DFT (PBEsol) run on Lu1 O3 Y1 (space group P3m1), Sc substituting for Lu (Sc_Lu), 1 in 6 finished: substitutional energy = 0.60 eV
DFT (PBEsol) run on Br1 Cd1 Cl5 Ti1, two-dimensional structure (remark: doubtful: the cell and its end members may not have kept one structure) finished: mixing energy relative to isostructural CdTiCl6 and CdTiBr6 sheets = -1.014 meV per atom